{"formula": "ScYSi2O7", "sg": "C2/c, monoclinic", "case": "C2 ordering, 33% unlike pairs", "xc": "HSE06", "remark": "doubtful: it includes the strain energy of another functional's geometry", "E − E(C2 order, 100% unlike pairs) [meV/atom]": 17.88}